Formula & Symmetry & Functional & Result \\
\hline
La2ZnCrO6 & P-1 & HSE06 hybrid DFT & magnitude of the largest Cr magnetic moment within atomic spheres 1.67 μ_B \\
SrMnBr$_4$ & Cccm & HSE06 hybrid DFT & magnitude of the largest Mn magnetic moment within atomic spheres 4.58 μ_B \\
Ba$_2$NiIr$_3$O$_{12}$ & C2/m & HSE06 hybrid DFT & magnitude of the largest Ir magnetic moment within atomic spheres 0.88 μ_B; magnitude of the largest O magnetic moment within atomic spheres 0.23 μ_B \\
KMnNpCl$_6$ & P-31c & HSE06 hybrid DFT & magnitude of the largest Mn magnetic moment within atomic spheres 4.50 μ_B; magnitude of the largest Np magnetic moment within atomic spheres 3.69 μ_B \\